Calculated properties

Crystal & Symmetry & Theory & Result \\
\hline
BaPt2Cu & R3m & r²SCAN & mean Bader charge on barium atoms 1.34 e; mean Bader charge on platinum atoms -0.70 e; mean Bader charge on copper atoms 0.06 e \\
Ni$_2$As & P4/nmm & r²SCAN & mean Bader charge on nickel atoms 0.14 e; mean Bader charge on arsenic atoms -0.28 e \\
MgTiPdIn & P4mm & r²SCAN & mean Bader charge on magnesium atoms 1.54 e; mean Bader charge on titanium atoms 1.18 e; mean Bader charge on palladium atoms -1.75 e; mean Bader charge on indium atoms -0.97 e \\
YNiGe$_3$ & I4mm & r²SCAN & mean Bader charge on yttrium atoms 1.73 e; mean Bader charge on nickel atoms -0.51 e; mean Bader charge on germanium atoms -0.41 e \\
AgCo$_2$F$_{12}$ & P$\bar{1}$ & r2SCAN+U+rVV10 & mean Bader charge on silver atoms 1.79 e; mean Bader charge on cobalt atoms 2.13 e; mean Bader charge on fluorine atoms -0.50 e \\
SrCu$_6$Sb$_2$ & P4/mmm & r²SCAN & mean Bader charge on strontium atoms 1.43 e; mean Bader charge on copper atoms -0.01 e; mean Bader charge on antimony atoms -0.68 e \\
Er$_3$Ni$_6$Al$_2$ & Im$\bar{3}$m & r²SCAN & mean Bader charge on erbium atoms 1.32 e; mean Bader charge on nickel atoms -1.07 e; mean Bader charge on aluminum atoms 1.21 e \\
NaTl$_3$Th$_2$Se$_6$ & C2/m & r2SCAN+rVV10 & mean Bader charge on sodium atoms 0.85 e; mean Bader charge on thallium atoms 0.56 e; mean Bader charge on thorium atoms 2.21 e; mean Bader charge on selenium atoms -1.16 e \\
HfTcSn & I4/mmm & r²SCAN & mean Bader charge on hafnium atoms 1.48 e; mean Bader charge on technetium atoms -0.83 e; mean Bader charge on tin atoms -0.65 e \\
CaLaZn$_{10}$ & Pmmm & r²SCAN & mean Bader charge on calcium atoms 1.37 e; mean Bader charge on lanthanum atoms 1.40 e; mean Bader charge on zinc atoms -0.28 e \\
La$_2$MgIr$_3$Si$_4$ & P$\bar{4}$m2 & r²SCAN & mean Bader charge on lanthanum atoms 1.58 e; mean Bader charge on magnesium atoms 1.57 e; mean Bader charge on iridium atoms -1.89 e; mean Bader charge on silicon atoms 0.24 e \\
La$_4$BiSe$_2$S & Imma & r2SCAN+rVV10 & mean Bader charge on lanthanum atoms 1.55 e; mean Bader charge on bismuth atoms -1.61 e; mean Bader charge on selenium atoms -1.51 e; mean Bader charge on sulfur atoms -1.56 e \\